Simulation summary

Calculations on an O vacancy with added NH near the a-Al₂O₃/a-InGaZnO₄ interface (a-InGaZnO₄ side of interface 2, d = 0.7 Å) with HSE06 (remark: one site in one model; this method missed its lab check) yield an isotropic N-14 hyperfine coupling constant of the atom with the largest spin density, charge state +1 of 25.8 MHz. With HSE06, we obtain for an O vacancy with added NH near the interface of amorphous SiO2 on amorphous InGaZnO4 (model 2) (3.2 Å into the amorphous InGaZnO4 from interface 1) (remark: one site in one model; the passivant doesn't stay bonded at the defect; this method missed its lab check) an isotropic N-14 hyperfine coupling constant of the atom with the largest spin density, charge state +1 of 34.7 MHz.